First-principles data

Compound	Symmetry	Theory	Formation energy [eV/atom]
C7H2Cl3N	P21/c	r2SCAN+rVV10	0.10
Sc12Fe6Bi	Im-3	r²SCAN	-0.08
cubic Mn3GeC	Pm-3m	r²SCAN	-0.10
TiCuSb	I4/mmm	r²SCAN	-0.27